TiMnGaC [P63mc, no. 186]; HSE06; magnetic moment 0.63 μB per atom
Ga2Al2PAs3 [Fmm2, no. 42], V_{Al} (q = 0) defect, 40-atom supercell, elemental reference states; rev-vdW-DF2 (remark: doubtful: it includes the strain energy of another functional's geometry); formation enthalpy 3.96 eV
Sc7Ge2Te2 [Imm2, no. 44]; BEEF-vdW (remark: doubtful: it includes the strain energy of another functional's geometry); E_form -0.77 eV/atom
Sr2ZnS3 [Pnma], P substituting for S (site 2 of 3), 1 in 24; HSE06; computed largest eigenvalue gap in the neighborhood of the Fermi level 1.468 eV; computed gap between the highest occupied and lowest unoccupied levels 1.186 eV; total spin moment m_s of the cell 1 Bohr magnetons; maximum local spin moment 0.423 Bohr magnetons